compound, system, theory, remark, result
"loss of one H atom from adsorbed Rh(CH2CHCH2)3 to the Rh(111) surface, leaving Rh(CH2CHCH2)2(CH2CHCH)* and H*, at a hydrogen precoverage of 5.1 atoms per nm²", surface cell area 1.57 nm², optB88-vdW//rev-vdW-DF2, the same calculation in rev-vdW-DF2 missed its lab check on clean surfaces' barriers; any barrier to entering the layer is left out, "Ea,app (from the gas-phase reactant) -0.61 eV"
reaction Ti(CH3)2Cp2* → Ti(CH3)Cp2* + CH3* on Si-terminated C54-TiSi2(111) precovered with 8.8 Si per nm², surface cell area 1.82 nm², r2SCAN+rVV10//rev-vdW-DF2, the same calculation in rev-vdW-DF2 missed its lab check on clean surfaces' barriers; the search may have missed a lower arrangement of the layer; the top lies below the separated reactants or products, "Ea,app (from the gas-phase reactant) -0.72 eV; change in apparent activation energy relative to the clean surface, both measured from the gas phase -0.09 eV"
HI* dissociation into H* and I* on O-covered Mo(110) (10.7 O atoms nm⁻²), surface cell area 1.12 nm², optB88-vdW//rev-vdW-DF2, the same calculation in rev-vdW-DF2 missed its lab check on clean surfaces' barriers; the layer has a lower arrangement that the search missed; any barrier to entering the layer is left out; the saddle is mainly another motion than the bond's breaking, "Ea,app (from the gas-phase reactant) -0.55 eV"
the reaction SiH4* → SiH3* + H* on Si-terminated tetragonal MoSi2(112) precovered with 7.3 O per nm², 1.24 nm² cell, RPBE//rev-vdW-DF2, the layer has a lower arrangement that the search missed; the surface itself rearranges; counts from the reactant's rearranged layer; may include a further rebuilding of the surface, "Ea,app (from the gas-phase reactant) 0.84 eV"